DFT results

Si, H interstitial next to Ge at a substitutional site, net spin 0 μB at charge +1 and 1 μB at charge 0 | DFT (r2SCAN) (remark: one charge is never the lowest (negative U)) | generalized coordinate change ΔQ, charge states +1/0 0.49 amu^½ Å | largest shift in atomic position between the relaxed +1 and 0 charge states 0.04 angstrom
baddeleyite-type HfO2, Co interstitial, net spin 1 μB at charge -2 and 0 μB at charge -3 | hybrid DFT (HSE06) (remark: one charge is never the lowest (negative U); may be a broken-symmetry spin state) | generalized coordinate change ΔQ, charge states -2/-3 2.95 amu^½ Å | largest shift in atomic position between the relaxed -2 and -3 charge states 0.16 angstrom
wurtzite GaN in P63mc, Tc on Ga's site, net spin 1 μB at charge +1 and 0 μB at charge 0 | DFT (r2SCAN) | generalized coordinate change ΔQ, charge states +1/0 1.04 amu^½ Å | largest shift in atomic position between the relaxed +1 and 0 charge states 0.07 angstrom
α-quartz SiO2 in No. 154, O vacancy next to P replacing Si, net spin 0 μB at charge +3 and 1 μB at charge +2, in a metastable form at charge +2 | HISS (remark: it has rearranged away from the named sites; the pair isn't bound at some charges; an unsure charge correction) | generalized coordinate change ΔQ, charge states +3/+2 3.45 amu^½ Å | largest shift in atomic position between the relaxed +3 and +2 charge states 0.41 angstrom